Calculated properties

CdMg28O32SnZn2 (I4/mmm) was studied in r2SCANh, where its theoretical band gap with SOC equals 2.42 eV, its density equals 4.16 g/cm3 and its E_hull (compound itself excluded from the hull) equals 95 meV per atom.
Cu2GeHgS2Te2 (Fmm2) was studied in r2SCAN, where its mean atomic volume equals 24.1 A^3/atom.
Bi2Ca3Te6 (R-3m) (compare: mixture) was studied in RPBE against the same mixture relaxed again, where its E_RPBE(compound) − E_RPBE(competing-phase mixture) equals 13 meV per atom.
SSi (Cmc21) was studied in r2SCAN+D4, where its heat of formation equals -0.49 eV per atom.
Within r2SCAN, In4La3Mg7 (Immm) is found to have a density of 4.67 g/cm3, an E_hull (compound itself excluded from the hull) of 35 meV per atom, a cohesive energy of the solid of 2.76 eV per atom and a DOS(E_F) of 0.42 per eV per atom.
Within r2SCAN, Ca3Hf2O7 (Cmc21) is found to have a mean atomic volume of 13.3 A^3/atom.
Within r2SCAN, Br6Cs2RbY (Fm-3m) is found to have a magnetization M of 0.00 Bohr magnetons per atom.
Within r2SCAN, hexagonal Nb5Si3 (spin polarisation off) is found to have a density of 7.02 g/cm3, a cohesive energy of the solid of 6.40 eV per atom and a DOS(E_F) of 0.511 per eV per atom. Measurements on Nb5Si3 (hexagonal, P63/mcm) find a density of 7.05 g/cm³ (stabilized by carbon, nitrogen and boron).